Simulation summary

formula, symmetry, system, theory, remark, result
hydrogen interstitial close to the amorphous ZrO2/amorphous Al2O3 interface, -, "d = 5.8 Å from interface 2 into a-ZrO2, bonding: 1 O (q = +1), 2 Zr (q = -1)", HSE, "one site in one model; a metastable level; the glass itself may hold the carrier; the H stays a proton, with its electrons on the stack's own atoms; this method missed its lab check; includes rebonding", "vertical transition level relative to the a-ZrO2 valence band maximum, q = 0 → +1 3.46 eV; relaxation energy after the vertical transition from charge 0 to +1 1.15 eV; mass-weighted displacement ΔQ between charge states +1 and 0 4.0 amu^½ Å"
cubic molybdenum, Im-3m, "exchange of a solute Ir atom with a neighboring Mo vacancy, hop length 2.73 Å, hop vector (0.5, 0.5, 0.5) in units of the lattice vectors a, b, c", GGA-PBEsol, not checked against measurements, forward hop barrier 1.04 eV
non-crystalline SiO2 with 4.1 surface OH groups per square nanometer, -, "tricarbonyl(1,3-cyclohexadiene)ruthenium adsorbed on a full inhibitor layer of butylphosphonic acid (bound by BuPO3H2 + OH* → PC4H10O3* + H2O; 3.4 per nm²), less one molecule per cell,, A = 1.45 nm² per cell", rev-vdW-DF2//r2SCAN+rVV10, not checked against measurements; one patch of a glass that a learned potential made; the slab has a lower form, molecular adsorption energy (negative if bound) -0.72 eV
elementary step Hf(NH)I* → Hf(NH)* + I* at the Hf/N-terminated (100) surface of HfN, -, -, optB88-vdW//rev-vdW-DF2, "the same calculation in rev-vdW-DF2 missed its lab check; the program warned about an electronic state; close to its periodic image, so may depend on the cell's size", Ea from the adsorbed reactant 0.73 eV
SrRuO3/t-PbTiO3 (P4mm)/SrRuO3 (001) junction with SrO-terminated electrodes at zero bias (short circuit), -, "17 cation planes thick, ending in TiO2, cubic perovskite SrRuO3 strained to fit the film, abrupt single-domain model, with Al in place of all the outermost cations at its top interface, polarized toward the top interface, reached by spontaneous reversal from the opposite polarity", PBEsol on r2SCAN+rVV10 geometries, "not checked against measurements; sensitive to spin; carriers spilled into the film in r2SCAN+rVV10, so barriers and fields reflect a pinned band edge, not the interface", electric field in the film perpendicular to the interfaces (positive in the polarisation direction) -2.8 MV/cm
reaction in which H2O2 oxidises the Ge–Ge bond of the germanium model fragment Ge(GeH3)F2-GeH3 in an aqueous medium, -, "stepwise oxidation mechanism, 3 additional explicit waters, etchant concentration 1 mol/L", ωB97M-V/SMD//B3LYP-D4, this method missed its lab check, "electronic energy of the pre-reaction complex with respect to the separated reactants -31.8 kJ mol⁻¹; electronic energy ΔE of transition state 1 (2 hydrogen transfers and Ge–O bond formation) referenced to the free reactants 4.4 kJ mol⁻¹; ΔEel(separated reactants → intermediate adduct) -6.0 kJ mol⁻¹; electronic energy of the second transition state relative to the separated reactants (Ge-O forms, Ge-Ge breaks and O-O breaks) 60.1 kJ/mol; electronic energy of the product complex relative to the isolated reactants -417.8 kJ mol⁻¹"
amorphous HfO2 surface at a coverage of 6.7 F atoms per nm², -, "surface Hf atom (bonded to 4 O and 2 F, and to O of the adsorbate; 3.4 Å below the adsorbate-free surface's top heavy atom) beside reacted MoO2Cl2 (split into ClMoO2 (on Hf and O) and Cl (on Hf)), adsorbed at a surface density of 0.84 × 10¹⁴ per cm²", HSE06 ΔSCF on r2SCAN+rVV10 geometries, "its lab check passed, but had no case like this; one small patch, and a learned potential made the glass; the surface is metastable, as it has a lower form; its calibration, in a metal, may not carry over; other products may be lower; less sure for a transition metal in a compound", BE(Hf 4f7/2) relative to E_vac of the surface prior to adsorption (single-line experimental calibration) 22.75 eV
gas-phase reaction Zr(NH2)4 → Zr(NH2)3 + NH2, -, -, r2SCAN-D4//PBE0-D3(BJ), not checked against measurements, ΔH_diss(298 K) of the bond 391.5 kJ mol⁻¹
(30-32) TB in MoP (WC structure), -, -, LDA + Landauer transport, the same calculation in r2SCAN missed its lab check on pure metals' clean boundaries; its magnetic state is unsure, resistance-area product 2.46 fΩ m²; mean electron reflection probability 62.3 %; area-normalized Landauer conductance 0.2530 ×10¹⁵ S/m²
a-InGaZnO4 model prepared by cooling at 270 K/ps, -, "O atom (bonded to 2 Ga and 1 Zn at 1.81 to 1.94 Å), sample 6, generated by quenching, no defect introduced", HSE06 on r2SCAN geometries, such values missed their lab check; a learned potential made the glass, C_Q(¹⁷O) 4.33 MHz
the gas-phase dissociative ionization e⁻ + MoO2Cl(OEt) → MoO2Cl⁺ + OEt + 2 e⁻, -, -, PBE0-D3(BJ)//ωB97X-D3(BJ), not checked against measurements; a structure keeps a stray imaginary mode, reaction threshold energy from thermochemistry at 0 K 13.41 eV
H3O⁺-assisted cleavage of the Ga–O bond by HF in water for the Ga(OH)F(H2O)-OGa(OH)2(H2O) cluster model of Ga2O3, -, "reactants plus 3 explicit H2O, preformed etchant complex conc. 1 M, incoming group attaches to the metal first", ωB97M-V/SMD//B3LYP-D4, "this method missed its lab check; includes the metal's uptake of water; the metal may hold too few waters; forms with a further bridge, which can be much lower, were left out", "electronic energy of the pre-reaction complex with respect to the separated reactants -137.5 kJ mol⁻¹; electronic energy of the first transition state (Ga-F bond formation) relative to the separated reactants -112.6 kJ mol⁻¹; relative electronic energy of the intermediate with the bond uncleaved and a new ligand other than water at the metal center (separated reactants = 0) -166.3 kJ mol⁻¹; E_elec(TS2, Ga–O breaking and H transfer) − E_elec(separated reactants) -120.0 kJ mol⁻¹; electronic energy of the product complex relative to the isolated reactants -128.3 kJ mol⁻¹"